Computed values

With PET-OMat-S (machine-learned potential), we obtain for AgSn2P3 (Cc) a shear modulus (Hill average) of 24.16 GPa, a Young's modulus (Hill average) of 63.43 GPa, a Poisson's ratio (Hill average) of 0.312, a longitudinal speed of sound in a polycrystal of 4.313 km/s, a transverse speed of sound in a polycrystal of 2.253 km/s and an elastic Debye temperature of 255.0 K.

With PET-OMat-S (machine-learned potential), we obtain for HfIrGe2 (P4/nmm) a shear modulus (Hill average) of 65.53 GPa, a Young's modulus (Hill average) of 168.4 GPa, an elastic constant C11 of 204.7 GPa, an elastic constant C12 of 107.9 GPa, an elastic constant C13 of 81.27 GPa and an elastic constant C33 of 222.2 GPa.

With PET-OMat-S (machine-learned potential), we obtain for La2CoSn (R3m) a shear modulus (Hill average) of 15.43 GPa, a Young's modulus (Hill average) of 39.51 GPa, an elastic constant C11 of 67.06 GPa, an elastic constant C12 of 44.03 GPa, an elastic constant C13 of 17.56 GPa and an elastic constant C33 of 26.10 GPa.

With rigid-ion Morse (force field), we obtain for ordered Sn0.5Si0.5O2 (P2/c) a shear modulus (Hill average) of 76.61 GPa, a Young's modulus (Hill average) of 190.4 GPa, a Poisson's ratio (Hill average) of 0.242, a longitudinal speed of sound in a polycrystal of 6.317 km/s, a transverse speed of sound in a polycrystal of 3.683 km/s and an elastic Debye temperature of 558.5 K.

Calculations on CdV2Te4 (C2/m) with MACE-MPA-0 (machine-learned potential) yield a shear modulus (Hill average) of 10.89 GPa, a Young's modulus (Hill average) of 29.63 GPa, a Poisson's ratio (Hill average) of 0.361, a longitudinal speed of sound in a polycrystal of 2.781 km/s, a transverse speed of sound in a polycrystal of 1.296 km/s and an elastic Debye temperature of 145.7 K.

With PET-OMat-S (machine-learned potential), we obtain for MnPd5 (P-62m) (remark: not the ground state) a shear modulus (Hill average) of 49.64 GPa, a Young's modulus (Hill average) of 134.5 GPa, an elastic constant C11 of 225.9 GPa, an elastic constant C12 of 134.5 GPa, an elastic constant C13 of 104.7 GPa and an elastic constant C33 of 248.5 GPa.

With SevenNet-0 (machine-learned potential), we obtain for La2Ni8PtSi (Immm) a shear modulus (Hill average) of 42.12 GPa, a Young's modulus (Hill average) of 114.3 GPa, a Poisson's ratio (Hill average) of 0.357, a longitudinal speed of sound in a polycrystal of 4.568 km/s, a transverse speed of sound in a polycrystal of 2.153 km/s and an elastic Debye temperature of 293.9 K.

Calculations on In2Ga2Te5S (Cm) with MACE-MPA-0+D3(BJ) (machine-learned potential) yield a shear modulus (Hill average) of 8.46 GPa, a Young's modulus (Hill average) of 23.33 GPa, a highest zone-centre vibration of the computed cell of 241.3 cm⁻¹, an energy of mixing from InGaS3 and InGaTe3 in the Cmc21 structure of 38.62 meV/atom and a Poisson's ratio (Hill average) of 0.380.

Calculations on La2LiZnSi2 (P-6m2) with PET-OMAD-S (machine-learned potential) yield a shear modulus (Hill average) of 37.14 GPa, a Young's modulus (Hill average) of 93.59 GPa, an elastic constant C11 of 124.6 GPa, an elastic constant C12 of 37.19 GPa, an elastic constant C13 of 47.34 GPa and an elastic constant C33 of 80.31 GPa.

Calculations on Au5GaSb (P4/mmm) with MACE-MPA-0 (machine-learned potential) yield a shear modulus (Hill average) of 8.86 GPa, a Young's modulus (Hill average) of 25.83 GPa, an elastic constant C11 of 119.1 GPa, an elastic constant C12 of 82.18 GPa, an elastic constant C13 of 95.76 GPa and an elastic constant C33 of 127.1 GPa.

With MACE-MPA-0 (machine-learned potential), we obtain for In2AlGaSe4 (C2) a shear modulus (Hill average) of 8.32 GPa, a Young's modulus (Hill average) of 21.23 GPa, a highest zone-centre vibration of the computed cell of 340.6 cm⁻¹, a Poisson's ratio (Hill average) of 0.275, a longitudinal speed of sound in a polycrystal of 2.388 km/s and a transverse speed of sound in a polycrystal of 1.329 km/s.

With r2SCAN, we obtain for InBiSe2 (R3m) a shear modulus (Hill average) of 11.68 GPa, a Young's modulus (Hill average) of 30.15 GPa, an elastic constant C11 of 54.28 GPa, an elastic constant C12 of 21.54 GPa and an elastic constant C13 of 14.15 GPa.